DFT results

RuCr2 [Fd-3m, #227]; DFT-r2SCAN; lattice constant a: 6.617 Å